First-principles data

Cu₂SSeTeZr [C2/m, #12] by r2SCAN => real relative permittivity (n² − k²) at 633 nm 12, imaginary part of the relative permittivity at 633 nm 13